First-principles data

An O atom (bonded to 3 In and 1 Ga at 2.05 to 2.16 Å) in amorphous In-Ga mixed oxide with a molar In-to-Ga ratio of 3:1 (defect-free, quenched sample 6) was studied in LAK on r2SCAN geometries (remark: such values missed their lab check; a learned potential made the glass), where its NQCC C_Q for ¹⁷O equals -1.75 MHz. Within LAK on r2SCAN geometries, an O atom (bonded to 3 In and 1 Zn; 3.96 Å from the defect) at interstitial H (charge +1; as a hydroxyl; nearest metals Zn at 2.3 Å, Zn at 2.4 Å, In at 2.7 Å, Zn at 2.9 Å and Zn at 3.2 Å) in amorphous In-Zn mixed oxide with a molar In-to-Zn ratio of 1:3 (remark: such values missed their lab check; a learned potential made the glass; includes a lasting rearrangement of the glass) is found to have a NQCC C_Q for ¹⁷O of -2.41 MHz. An O atom (bonded to 3 Ga; 2.58 Å from the defect) at an O vacancy (charge 0; the missing O was bonded to 3 Ga; nearest metals Ga at 1.4 Å, Ga at 1.7 Å, Ga at 2.3 Å, Ga at 3.0 Å and Ga at 3.6 Å) in amorphous Ga2O3 was studied in r2SCAN (remark: such values missed their lab check; a learned potential made the glass), where its NQCC C_Q for ¹⁷O equals 5.82 MHz and its EFG asymmetry parameter η equals 0.21. Within LAK on r2SCAN geometries, an O atom (bonded to 4 Zn; 2.75 Å from the defect) at an O vacancy with one H 2.7 Å away (charge -1; as H on metal; the missing O was bonded to 4 Zn; the metals nearest to the vacant site are Zn at 1.6 Å, Zn at 1.7 Å, Zn at 1.7 Å, Zn at 2.8 Å and Zn at 3.1 Å) in amorphous In-Zn mixed oxide with a molar In-to-Zn ratio of 1:5 (remark: such values missed their lab check; a learned potential made the glass; metals trap two of the electrons, and in HSE06 such forms are almost never as stable as charge +1; the sign means little, as η is near 1) is found to have a NQCC C_Q for ¹⁷O of 0.91 MHz. Within LAK on r2SCAN geometries, an O atom (bonded to 1 In and 2 Ga; 2.77 Å from the defect) at interstitial H (charge +1; as a hydroxyl; nearest metals Ga at 2.5 Å, In at 2.6 Å, Ga at 2.6 Å, Ga at 2.7 Å and In at 2.8 Å) in amorphous In-Ga mixed oxide with a molar In-to-Ga ratio of 1:5 (remark: such values missed their lab check; a learned potential made the glass) is found to have a NQCC C_Q for ¹⁷O of 4.77 MHz. An O atom (bonded to 2 Ga and 1 Zn; 3.32 Å from the defect) at an O vacancy holding two H (charge 0; as two H on metals; the missing O was bonded to 3 Ga; nearest metals Ga at 1.7 Å, Ga at 1.9 Å, Ga at 2.1 Å, Zn at 2.9 Å and Ga at 3.0 Å) in amorphous Ga-Zn mixed oxide with a molar Ga-to-Zn ratio of 5:1 was studied in r2SCAN (remark: such values missed their lab check; a learned potential made the glass), where its NQCC C_Q for ¹⁷O equals 4.90 MHz and its EFG asymmetry parameter η equals 0.81. Within LAK on r2SCAN geometries, an O atom (bonded to 1 In and 2 Ga; 2.72 Å from the defect) at an O vacancy (charge 0; the missing O was bonded to 1 In, 1 Ga and 1 Zn; nearest metals In at 1.8 Å, Ga at 2.0 Å, Zn at 2.2 Å, In at 3.3 Å and In at 3.5 Å) in amorphous In-Ga-Zn oxide (In:Ga:Zn = 2:3:1) (remark: such values missed their lab check; a learned potential made the glass; includes a lasting rearrangement of the glass) is found to have a NQCC C_Q for ¹⁷O of 4.97 MHz. An O atom (bonded to 3 Ga; 3.19 Å from the defect) at an O vacancy (charge 0; the missing O was bonded to 1 In, 2 Ga and 1 Zn; nearest metals Ga at 1.5 Å, Zn at 1.8 Å, In at 2.3 Å, Ga at 2.8 Å and Zn at 3.1 Å) in amorphous In-Ga-Zn oxide (In:Ga:Zn = 1:4:1) was studied in r2SCAN (remark: such values missed their lab check; a learned potential made the glass), where its NQCC C_Q for ¹⁷O equals 4.75 MHz and its EFG asymmetry parameter η equals 0.56. Within r2SCAN, an O atom (bonded to 2 Ga and 1 Zn; 2.53 Å from the defect) at an O vacancy holding one H (charge -1; as H on metal; the missing O was bonded to 1 In, 1 Ga and 2 Zn; nearest metals In at 1.6 Å, Ga at 1.6 Å, Zn at 2.5 Å, Ga at 2.9 Å and Zn at 2.9 Å) in amorphous In-Ga-Zn-O (In:Ga:Zn = 1:1:2) (remark: such values missed their lab check; a learned potential made the glass; metals trap two of the electrons, and in HSE06 such forms are almost never as stable as charge +1) is found to have a NQCC C_Q for ¹⁷O of 3.14 MHz and an EFG asymmetry parameter η of 0.44. Within HSE06 on r2SCAN geometries, an O atom (bonded to 4 In; 3.43 Å from the defect) at an O vacancy (charge +2; the missing O was bonded to 4 In; nearest metals In at 2.0 Å, In at 2.3 Å, In at 2.5 Å, In at 2.6 Å and In at 3.1 Å) in amorphous In-Ga-Zn-O (In:Ga:Zn = 4:1:1) (remark: such values missed their lab check; a learned potential made the glass; includes a lasting rearrangement of the glass) is found to have a NQCC C_Q for ¹⁷O of -3.00 MHz. An O atom (bonded to 3 In and 1 Zn; 3.07 Å from the defect) at an O vacancy holding one H (charge -1; as H on metal; the missing O was bonded to 2 In and 2 Zn; nearest metals In at 1.4 Å, In at 2.3 Å, Zn at 2.4 Å, Zn at 3.1 Å and Zn at 3.1 Å) in amorphous In-Ga-Zn-O (In:Ga:Zn = 2:1:3) was studied in r2SCAN (remark: such values missed their lab check; a learned potential made the glass; it may ionize in a larger cell; metals trap two of the electrons, and in HSE06 such forms are almost never as stable as charge +1), where its NQCC C_Q for ¹⁷O equals 4.27 MHz and its EFG asymmetry parameter η equals 0.32. An O atom (bonded to 3 In; 3.56 Å from the defect) at an O vacancy holding one H (charge -1; as H on metal; the missing O was bonded to 3 In and 1 Ga; nearest metals In at 1.8 Å, Ga at 1.9 Å, In at 2.4 Å, In at 2.8 Å and In at 3.4 Å) in amorphous In-Ga-Zn-O (In:Ga:Zn = 10:1:1) was studied in LAK on r2SCAN geometries (remark: such values missed their lab check; a learned potential made the glass; it may ionize in a larger cell; metals trap two of the electrons, and in HSE06 such forms are almost never as stable as charge +1), where its NQCC C_Q for ¹⁷O equals 5.07 MHz. Within LAK on r2SCAN geometries, an O atom (bonded to 1 Ga and 2 Zn at 1.83 to 1.94 Å) in amorphous Ga-Zn mixed oxide with a molar Ga-to-Zn ratio of 1:2 (defect-free, quenched sample 6) (remark: such values missed their lab check; a learned potential made the glass) is found to have a NQCC C_Q for ¹⁷O of 4.28 MHz. An O atom (bonded to 1 Ga and 3 Zn; 3.31 Å from the defect) at an O vacancy holding one H (charge +1; as H on metal; the missing O was bonded to 1 Ga and 3 Zn; nearest metals Zn at 1.9 Å, Ga at 2.0 Å, Zn at 2.0 Å, Zn at 2.4 Å and Zn at 3.1 Å) in amorphous Ga-Zn oxide (Ga:Zn = 1:5) was studied in HSE06 on r2SCAN geometries (remark: such values missed their lab check; a learned potential made the glass; the sign means little, as η is near 1), where its NQCC C_Q for ¹⁷O equals -3.46 MHz. An O atom (bonded to 3 In; 3.56 Å from the defect) at interstitial H (charge -1; as a hydroxyl; nearest metals Ga at 2.3 Å, In at 2.6 Å, In at 2.7 Å, Ga at 2.7 Å and Ga at 2.7 Å) in amorphous In-Ga oxide (In:Ga = 1:1) was studied in LAK on r2SCAN geometries (remark: such values missed their lab check; a learned potential made the glass; metals trap two of the electrons, and in HSE06 such forms are almost never as stable as charge +1; includes a lasting rearrangement of the glass; the sign means little, as η is near 1), where its NQCC C_Q for ¹⁷O equals -3.25 MHz. Within LAK on r2SCAN geometries, an O atom (bonded to 1 Ga and 2 Zn at 1.83 to 1.94 Å) in amorphous In-Ga-Zn-O (In:Ga:Zn = 1:1:4) (defect-free, quenched sample 5) (remark: such values missed their lab check; a learned potential made the glass) is found to have a NQCC C_Q for ¹⁷O of 4.84 MHz. An O atom (bonded to 3 In at 2.04 to 2.09 Å) in amorphous In-Ga mixed oxide with a molar In-to-Ga ratio of 2:1 (defect-free, quenched sample 8) was studied in LAK on r2SCAN geometries (remark: such values missed their lab check; a learned potential made the glass), where its NQCC C_Q for ¹⁷O equals 4.78 MHz. An O atom (bonded to 4 In; 2.90 Å from the defect) at interstitial H (charge +1; as a hydroxyl; nearest metals In at 2.4 Å, In at 2.4 Å, In at 2.5 Å, In at 2.7 Å and In at 3.5 Å) in amorphous In2O3 was studied in r2SCAN (remark: such values missed their lab check; a learned potential made the glass; the structure isn't a minimum in HSE06), where its NQCC C_Q for ¹⁷O equals -1.15 MHz and its EFG asymmetry parameter η equals 0.87. An O atom (bonded to 2 In and 2 Zn; 2.97 Å from the defect) at an O vacancy holding one H (charge +1; as H on metal; the missing O was bonded to 2 In and 2 Zn; nearest metals Zn at 2.0 Å, In at 2.1 Å, Zn at 2.1 Å, In at 2.5 Å and Zn at 2.9 Å) in amorphous In-Zn mixed oxide with a molar In-to-Zn ratio of 1:2 was studied in LAK on r2SCAN geometries (remark: such values missed their lab check; a learned potential made the glass), where its NQCC C_Q for ¹⁷O equals -2.23 MHz. An O atom (bonded to 1 In and 2 Ga at 1.84 to 2.13 Å) in amorphous In-Ga oxide (In:Ga = 1:2) (defect-free, quenched sample 5) was studied in LAK on r2SCAN geometries (remark: such values missed their lab check; a learned potential made the glass), where its NQCC C_Q for ¹⁷O equals 5.01 MHz. Within HSE06 on r2SCAN geometries, an O atom (bonded to 2 In and 1 Zn; 2.59 Å from the defect) at interstitial H (charge -1; as a hydroxyl; nearest metals Zn at 2.5 Å, In at 2.6 Å, In at 2.6 Å, Ga at 2.6 Å and In at 2.9 Å) in amorphous In-Ga-Zn-O (In:Ga:Zn = 3:1:1) (remark: such values missed their lab check; a learned potential made the glass; metals trap two of the electrons, and in HSE06 such forms are almost never as stable as charge +1; includes a lasting rearrangement of the glass) is found to have a NQCC C_Q for ¹⁷O of 3.70 MHz. An O atom (bonded to 3 In and 1 Zn; 3.14 Å from the defect) at an O vacancy with one H 3.0 Å away (charge -1; as H on metal; the missing O was bonded to 1 In, 1 Ga and 1 Zn; the metals nearest to the vacant site are Zn at 1.6 Å, In at 2.0 Å, Ga at 2.5 Å, Zn at 3.1 Å and Zn at 3.5 Å) in melt-quenched amorphous InGaZnO₄ (quench rate 270 K/ps) was studied in HSE06 on r2SCAN geometries (remark: such values missed their lab check; a learned potential made the glass; it may ionize in a larger cell; metals trap two of the electrons, and in HSE06 such forms are almost never as stable as charge +1; includes a lasting rearrangement of the glass), where its NQCC C_Q for ¹⁷O equals 1.36 MHz. An O atom (bonded to 1 In, 1 Ga and 2 Zn; 3.32 Å from the defect) at interstitial H (charge -1; as a hydroxyl; nearest metals Ga at 2.3 Å, Ga at 2.5 Å, Ga at 2.6 Å, Zn at 2.6 Å and In at 2.6 Å) in amorphous In-Ga-Zn-O (In:Ga:Zn = 2:1:2) was studied in HSE06 on r2SCAN geometries (remark: such values missed their lab check; a learned potential made the glass; metals trap two of the electrons, and in HSE06 such forms are almost never as stable as charge +1; includes a lasting rearrangement of the glass), where its NQCC C_Q for ¹⁷O equals 2.49 MHz. An O atom (bonded to 2 Ga and 1 Zn; 1.75 Å from the defect) at interstitial H (charge +1; as a hydroxyl; nearest metals Ga at 2.4 Å, Zn at 2.4 Å, Ga at 2.7 Å, Ga at 2.7 Å and Zn at 2.9 Å) in amorphous Ga-Zn mixed oxide with a molar Ga-to-Zn ratio of 1:1 was studied in LAK on r2SCAN geometries (remark: such values missed their lab check; a learned potential made the glass; includes a lasting rearrangement of the glass), where its NQCC C_Q for ¹⁷O equals -3.92 MHz.